r²SCAN gives Sn(Bi) in BiTi2 in I4/mmm (substituted fraction x = 1/10) an average DOS within approximately ±0.4 eV of the Fermi level of 1.135 states/eV per atom.
PBEsol predicts that Mn substituting for Co (site 3 of 3) in Co5CuAl6 in Cmmm (20% Mn) has an average DOS within approximately ±0.4 eV of the Fermi level of 0.581 states/eV per atom, a spin polarisation near the Fermi level of 2.68 % and a maximum site-projected spin moment of 0.195 μ_B.
r²SCAN gives neutral Mn(Rh) (next to 6 Ga and 2 Mn) in Ga2Rh3Mn in P-3m1 (supercell of 36 atoms) an average DOS within approximately ±0.4 eV of the Fermi level of 0.244 states/eV per atom, a spin polarisation near the Fermi level of 13.72 %, a net μ_spin per cell of 30.79 μ_B and a maximum site-projected spin moment of 3.900 μ_B.
N12 gives Zn2Pd4Ca in I4/mmm an average DOS within approximately ±0.4 eV of the Fermi level of 0.372 states/eV per atom.
AM05 gives neutral N(i) in GaFe6Ge in P-6m2 (supercell of 24 atoms) an average DOS within approximately ±0.4 eV of the Fermi level of 0.882 states/eV per atom, a spin polarisation near the Fermi level of -30.07 %, a net μ_spin per cell of 36.67 μ_B and a maximum site-projected spin moment of 2.244 μ_B.
r²SCAN gives Pt4ZnCd2Al in Fmm2 an average DOS within approximately ±0.4 eV of the Fermi level of 0.235 states/eV per atom and a mixing energy relative to Pt4Zn3Al and Pt4Cd3Al in the I4/mmm structure of 50.99 meV atom⁻¹.
r²SCAN predicts that Ni3CoSi4 in R3 has an average DOS within approximately ±0.4 eV of the Fermi level of 0.278 states/eV per atom.
r²SCAN gives a neutral Ta-on-Zn antisite in Ti2TaZn6 in P6/mmm (27-atom cell) an average DOS within approximately ±0.4 eV of the Fermi level of 0.639 states/eV per atom.
r²SCAN predicts that Si(Ga) in BiGa2Au9 in P6/mmm (substituted fraction x = 1/6) has an average DOS within approximately ±0.4 eV of the Fermi level of 0.296 states/eV per atom.
LDA predicts that ZrSc2Ir6Co3 in C2/m has an average DOS within approximately ±0.4 eV of the Fermi level of 1.279 states/eV per atom, a spin polarisation near the Fermi level of -19.89 % and a maximum site-projected spin moment of 0.595 μ_B.
r2SCAN+SOC predicts that O substituting for F in BaRhF6 in R-3m (16.7% O) has an average DOS within approximately ±0.4 eV of the Fermi level of 0.013 states/eV per atom, a net μ_spin per cell of 1.994 μ_B, a maximum site-projected spin moment of 0.919 μ_B and a maximum magnitude of the site-projected orbital moment of 0.016 μ_B.
HSE06 predicts that neutral H(i) in ordered ScAs0.25Sb0.75 in Cmmm (supercell of 32 atoms) (remark: doubtful: the average over energy may be far from the value at the Fermi level itself, and can even change the other way) has an average DOS within approximately ±0.4 eV of the Fermi level of 0.134 states/eV per atom.
r²SCAN gives Sb(Pt) (next to 3 Pt and 3 Te) in Pt2Te3 in R-3m (substituted fraction x = 1/16) an average DOS within approximately ±0.4 eV of the Fermi level of 0.357 states/eV per atom.
PBEsol predicts that Si(C) (next to 3 Hf and 3 Zr) in ordered Hf1.5Zr0.5CN in R3m (substituted fraction x = 1/8) has an average DOS within approximately ±0.4 eV of the Fermi level of 0.245 states/eV per atom.
SOGGA predicts that ordered In1.5Al0.5NAs in Pm has an average DOS within approximately ±0.4 eV of the Fermi level of 0.079 states/eV per atom.
r²SCAN gives neutral Zn(i) in Zn2Ir3La in P6/mmm (supercell of 36 atoms) an average DOS within approximately ±0.4 eV of the Fermi level of 0.668 states/eV per atom.
vdW-DF-cx gives a neutral Nb-on-Ta antisite in TaNb4Si3 in C2/c (32-atom cell) an average DOS within approximately ±0.4 eV of the Fermi level of 0.561 states/eV per atom.
rVV10 gives neutral S(i) in VMo3S3Te5 in P1 (supercell of 24 atoms) (remark: doubtful: the cells may differ in a second way, such as a distortion that only some of them made, so their differences needn't come from the stated change) an average DOS within approximately ±0.4 eV of the Fermi level of 0.367 states/eV per atom.
HISS predicts that V substituting for Cr in C15 NbCr2 in Fd-3m (1 in 16) has an average DOS within approximately ±0.4 eV of the Fermi level of 0.518 states/eV per atom.
AM05 predicts that neutral Mg(Y) in ZnCuIrY3Mg3 in P3 (supercell of 27 atoms) has an average DOS within approximately ±0.4 eV of the Fermi level of 0.724 states/eV per atom.
HSE06 gives Sn2Rh2Sr in P4/nmm an average DOS within approximately ±0.4 eV of the Fermi level of 0.444 states/eV per atom.
MS1 gives Mo2WO8 in P-3m1 an average DOS within approximately ±0.4 eV of the Fermi level of 0.270 states/eV per atom.
PBEsol predicts that Ni(Zn) (next to 6 La and 3 Mg) in ZnLaMg in P31m (substituted fraction x = 1/9) has an average DOS within approximately ±0.4 eV of the Fermi level of 0.842 states/eV per atom.
N12 predicts that neutral Ga(Sc) in Ga2Cu2ScMg in P-3m1 (supercell of 36 atoms) has an average DOS within approximately ±0.4 eV of the Fermi level of 0.390 states/eV per atom.